First-principles data

crystal & space group & system & theory & remark & result \\
\hline
L12 TiPd₃ & - & Mn_Ti center, 1 out of 8 & DFT (r2SCAN) & - & cell parameter a 3.894 Å; avg. dopant–NN distance (12 neighbors) 2.778 Å; relative change in volume per atom 0.087 % \\
hafnium trisulfide & P2₁/m & Bi_S center (site 3 of 3), 1 out of 24 & rVV10 & doubtful: the moment doesn't fit the electron count, so bands are partly filled on this k-mesh & net spin magnetisation per cell 0.556 Bohr magnetons; maximum atom-resolved spin moment 0.136 Bohr magnetons \\
Sc6SbS4 & P21/m & Pb substituting for Sb, 1 in 4 & DFT (PBEsol) & - & energy of substitution 1.03 eV \\
(100)-oriented ScAsS surface & P4/nmm & 5.5 Å slab & HISS & - & vacuum work function 5.06 eV \\